{"formula": "monoclinic CuHfVO5", "sg": "C2/m, monoclinic", "xc": "r2SCAN", "enthalpy of formation [eV/atom]": -2.6}
{"formula": "CsYMo2O8", "sg": "P2/c", "xc": "r²SCAN+rVV10", "enthalpy of formation [eV/atom]": -2.7}
{"formula": "trigonal BC3N", "sg": "P3m1, trigonal", "xc": "r2SCAN", "enthalpy of formation [eV/atom]": -0.5}
{"formula": "tetragonal Mn2NiGa", "sg": "P4/nmm, tetragonal", "xc": "r2SCAN", "enthalpy of formation [eV/atom]": -0.3}
{"formula": "orthorhombic Cu2FeAlO5", "sg": "Cmcm, orthorhombic", "xc": "r²SCAN+U", "enthalpy of formation [eV/atom]": -1.5}
{"formula": "Rh3SbTe5", "sg": "Pnma", "xc": "r²SCAN+rVV10", "enthalpy of formation [eV/atom]": -0.5}
{"formula": "trigonal CuGe2Sb2", "sg": "P3m1, trigonal", "xc": "r²SCAN+rVV10", "enthalpy of formation [eV/atom]": 0.3}
{"formula": "tetragonal TaNi3CuZn2Ga", "sg": "P4/nmm, tetragonal", "xc": "r2SCAN", "enthalpy of formation [eV/atom]": -0.3}
{"formula": "NbMnB", "sg": "P-62m", "xc": "r2SCAN", "enthalpy of formation [eV/atom]": -0.5}
{"formula": "triclinic Bi2IrTe5", "sg": "P-1, triclinic", "xc": "r2SCAN", "enthalpy of formation [eV/atom]": -0.3}
{"formula": "monoclinic MgAlH5", "sg": "P21/c, monoclinic", "xc": "r²SCANh", "enthalpy of formation [eV/atom]": -0.1}
{"formula": "orthorhombic LaNbV2Se5", "sg": "Cmcm, orthorhombic", "xc": "r²SCAN+rVV10", "enthalpy of formation [eV/atom]": -1.3}
{"formula": "rhombohedral Ta2Co3Ni", "sg": "R-3m, rhombohedral", "xc": "r2SCAN", "enthalpy of formation [eV/atom]": -0.1}
{"formula": "tetragonal NbSe4", "sg": "P4/mcc, tetragonal", "xc": "r2SCAN", "enthalpy of formation [eV/atom]": -0.6}
{"formula": "CaIrO3F", "sg": "Pca21", "xc": "r2SCAN", "enthalpy of formation [eV/atom]": -2.1}
{"formula": "tetragonal CrTa7Nb8S8", "sg": "P4mm, tetragonal", "xc": "r²SCAN+rVV10", "enthalpy of formation [eV/atom]": -0.7}
{"formula": "monoclinic GaAsSe", "sg": "Pm, monoclinic", "xc": "r2SCAN", "enthalpy of formation [eV/atom]": -0.5}
{"formula": "FeS", "sg": "Cmc21", "measured": "FeS (troilite, P-62c): formation enthalpy = -100 kJ/mol (298.15 K)", "xc": "r²SCAN+rVV10", "enthalpy of formation [eV/atom]": -0.5}
{"formula": "tetragonal Ba2Mn2NiZn4Ge3As2", "sg": "I4/mmm, tetragonal", "xc": "r2SCAN", "enthalpy of formation [eV/atom]": -0.5}
{"formula": "hexagonal YRu3P4", "sg": "P-6m2, hexagonal", "xc": "r²SCAN+rVV10", "enthalpy of formation [eV/atom]": -0.7}
{"formula": "hexagonal Hf4Zr3N", "sg": "P6322, hexagonal", "xc": "r2SCAN", "enthalpy of formation [eV/atom]": -0.5}
{"formula": "hexagonal Zr5B4", "sg": "P-6m2, hexagonal", "xc": "r2SCAN", "enthalpy of formation [eV/atom]": -0.7}
{"formula": "CuBe4O5", "sg": "Ama2", "xc": "r²SCAN+U", "enthalpy of formation [eV/atom]": -2.6}
{"formula": "cubic TiMnFeAl", "sg": "F-43m, cubic", "xc": "r2SCAN", "enthalpy of formation [eV/atom]": -0.2}
{"formula": "monoclinic Lu3CuO5", "sg": "P21/m, monoclinic", "xc": "r2SCAN", "enthalpy of formation [eV/atom]": -3.2}
{"formula": "beta-dichromium nitride", "measured": "formation enthalpy = -114 kJ/mol (298 K)", "xc": "PBEsol", "enthalpy of formation [eV/atom]": -0.5}
{"formula": "tetragonal CaMgCo2N2", "sg": "P-4m2, tetragonal", "xc": "PBEsol", "enthalpy of formation [eV/atom]": -0.5}
{"formula": "hexagonal CuMgCrTe3", "sg": "P63mc, hexagonal", "xc": "r²SCAN+rVV10", "enthalpy of formation [eV/atom]": -0.4}
{"formula": "triclinic TlCd3O(OH)4F3", "sg": "P1, triclinic", "xc": "r²SCAN+rVV10", "enthalpy of formation [eV/atom]": -1.5}
{"formula": "Pd2SeS", "sg": "P-4", "xc": "r²SCAN+rVV10", "enthalpy of formation [eV/atom]": -0.4}
{"formula": "orthorhombic La2Ge2VN5", "sg": "P212121, orthorhombic", "xc": "r2SCAN", "enthalpy of formation [eV/atom]": -1.0}
{"formula": "cubic lanthanum oxide", "case": "no spin", "measured": "La2O3 (A-type, P-3m1): formation enthalpy = -1793.7 kJ/mol, or -3.7181 eV/atom (298 K)", "xc": "r2SCAN", "enthalpy of formation [eV/atom]": -3.7}